First-principles data

orthorhombic Gd2TiO5(210) surface | DFT (r2SCAN) | γ_surf 0.87 J/m²
double perovskite Ca2FeWO6 [P21/c] | r²SCAN+U | ΔHf -2.68 eV atom⁻¹